Computed values

At the PBEsol level, triclinic As3 Ge1 Mg2 P1 Pb1 (P1) shows an orientationally averaged effective hole mass (harmonic average) of 0.135 m0, an isotropic shear modulus μ (Hill approximation) of 21.99 GPa, an E_VRH of 57.92 GPa, a Hill-averaged Poisson ratio of 0.317 and a v_L (polycrystal) of 4.196 km/s.

According to r²SCAN, tetragonal Au1 Mo1 Zr2 (P4/mmm) (shear strain of +0.75% between the [100] and [001] directions) (remark: without LO-TO splitting) has a highest-frequency Γ mode without LO–TO splitting of 228 1/cm.

According to PBEsol, triclinic In2 P2 S2 Se1 Te5 (P1) (remark: without LO-TO splitting) has a highest-frequency Γ mode without LO–TO splitting of 505 1/cm.

At the r²SCAN level, rhombohedral Cd1 Hg3 Mg1 S5 (R3m) shows an orientationally averaged effective hole mass (harmonic average) of 0.214 m0.

According to HISS, orthorhombic Al4 Ga2 Ge1 La4 Sn1 (Imm2) has a theoretical bandgap energy of 0.0 eV.

According to BEEF-vdW, rhombohedral Ag1 F2 Rb1 (R-3m) has an E_form of -2.0 eV/atom.

At the HISS level, In2BNP2 (Cm) (-1.5% uniaxial strain along [001]) shows a theoretical smallest direct gap of 1.220 eV, a strain-induced change in total energy of 1.662 meV per atom and a tension-positive uniaxial stress of -2.112 GPa.

At the HSE06 level, orthorhombic Al3 Ru1 Ti1 W1 (Amm2) shows an atomic volume of 15 A^3/atom.

At the PBEsol0+SOC level, rhombohedral Ba1 O8 S2 Sr1 (R-3) (5 GPa) (remark: without LO-TO splitting) shows a highest-frequency Γ mode without LO–TO splitting of 1226 1/cm.

According to PBEsol, monoclinic C1 N1 Ta1 W1 (Pm) has a compression modulus of 380 GPa.

At the r2SCAN+rVV10 level, monoclinic S2 Se1 Sn5 Te2 (C2/m) (remark: doubtful: it includes the strain energy of another functional's geometry) shows an E_form of -0.4 eV/atom.

According to r²SCAN, hexagonal As1 Cd1 Li1 (P63mc) has a theoretical density of 5.205 g cm⁻³, a mean nearest-neighbour distance of 2.657 Å, an a-axis length of 4.380 Å, a unit-cell edge length c of 7.460 Å and a mean Cd-site bond distance (CN = 7) of 2.878 Å.

According to r2SCAN+rVV10, monoclinic Pt1 S3 Si1 (C2/m) has a conduction-band effective mass of 0.56 m0.

At the AM05 level, monoclinic Cu2 Ir2 Pd1 (C2/m) shows a density of states within about 0.4 eV of the Fermi energy of 0.794 states/eV per atom.

At the LDA level, triclinic Br1 Cl2 I3 Rh2 (P1) (remark: doubtful: it includes the strain energy of another functional's geometry) shows a RhClI2–RhClBr2 mixing energy (C2/m endmembers as reference) of 2.020 meV per atom.

At the PET-OMat-S (machine-learned potential) level, orthorhombic Ga2 In1 Mn2 (Cmmm) (remark: not the ground state; without LO-TO splitting) shows a highest-frequency Γ mode without LO–TO splitting of 242 1/cm.